First-principles data

## Mg₄Zn₃Cd₃Se₈Te₂ [Cm]
HSE06 results
remark: doubtful: it includes the strain energy of another functional's geometry
excess enthalpy over a mechanical mixture of R3m Mg₂Zn₃Se₄Te and R3m Mg₂Cd₃Se₄Te: 1.264 meV/atom